PBEsol predicts that Ruddlesden-Popper Ba2ZrO4 in I4/mmm (+3% uniaxial strain along [001], other dimensions held) has an optical transition energy (median) of 7.849 eV, an energy difference ΔE with respect to the unstrained lattice of 7.966 meV per atom and an applied uniaxial stress (σ > 0 for tension) of 5.149 GPa.

HSE06+BSE predicts that SnZnMg2O4 in C2/m has an optical transition energy (median) of 4.538 eV.

r²SCAN predicts that AlGa4P5 in I-4m2 (pressure: 4.5 GPa) has an optical transition energy (median) of 5.138 eV.

r²SCAN gives K2CuAgHf2Se6 in Amm2 (on the lattice of K2CuAgHf2S6) an optical transition energy (median) of 4.404 eV.

Hartree-Fock gives CuLi2SbS4 in Pc (-1% equibiaxial strain in (001)) an optical transition energy (median) of 14.15 eV.

PBEsol predicts that MgTe in P42/mnm has an optical transition energy (median) of 4.909 eV.

PBEsol gives TiGa4O8 in C2/m (+1.5% [001]/[010] shear strain) an optical transition energy (median) of 7.578 eV, an energy difference ΔE with respect to the unstrained lattice of 0.617 meV per atom and a τ of 1.174 GPa.

TASK predicts that TiScNO2 in Imma has an optical transition energy (median) of 4.935 eV.

PBEsol predicts that InZnAsSe in R3m (+4.5% equibiaxial strain in (0001)) has an optical transition energy (median) of 2.849 eV, an energy difference ΔE with respect to the unstrained lattice of 33.59 meV per atom and a mean in-plane stress σ∥ (positive = tensile) of 4.454 GPa.

PBEsol gives α-tungsten trioxide in P4/ncc (+1.5% strain applied along the [001] axis) an optical transition energy (median) of 4.511 eV and an applied uniaxial stress (σ > 0 for tension) of 2.593 GPa.

HSE06+BSE predicts that lead metastannate in R3c has an optical transition energy (median) of 6.136 eV.

r²SCAN gives Zn8SeTe7 in Pmm2 (+1.2% shear strain between [100] and [001]) an optical transition energy (median) of 4.946 eV, an energy difference ΔE with respect to the unstrained lattice of 0.374 meV per atom and a τ of 0.401 GPa.